Simulation summary

With EV93, we obtain for a (010)-oriented monoclinic B4PAs2Sb surface (Cm, No. 8) (slab thickness = 8.5 Å) an electron affinity of 4.38 eV.

Calculations on orthorhombic ZnInNO (Pca21, No. 29) with MACE-MPA-0 (machine-learned potential) yield a formation energy of -0.75 eV per atom.

With HSE06 hybrid DFT, we obtain for Se substituting for Sn in Cu2HgSnS4 (I-42m) (1 in 5) (remark: doubtful: it includes the strain energy of another functional's geometry) a substitution energy of 3.45 eV.

Calculations on Fe at the Al position in monoclinic In2AlAs3 (P21, No. 4) (1 out of 4) with r2SCAN+rVV10 yield a net spin moment of the cell of 5 μB and a largest spin moment on one atom of 3.636 μB.

With TM, we obtain for a neutral Al vacancy in triclinic In3AlAs2Sb2 (P1, No. 1) (32 atoms per supercell, pure elements as reference) (remark: doubtful: it includes the strain energy of another functional's geometry) a formation energy of 2.70 eV.

Calculations on a neutral Ge vacancy in tetragonal Rb2GeCl4Br2 (I4/mmm, No. 139) (36-atom simulation cell) with DFT (PBEsol) yield a net spin moment of the cell of 4 μB and a largest spin moment on one atom of 0.724 μB.

Calculations on Sc3Au2CuZn3 (P-62m) with PET-OMat-S (machine-learned potential) (remark: doubtful: it relaxed to a cell whose proportions differ from the given one's by over 8%) yield a lowest optical phonon at the zone centre (negative if imaginary) of 78.92 cm⁻¹.

With DFT (PBEsol), we obtain for a neutral Ti-on-Mo antisite (site 2 of 3) in triclinic Hf2TiMo3N6 (P1, No. 1) (36-atom simulation cell) a density of states within about 0.4 eV of the Fermi level of 0.312 states/eV per atom.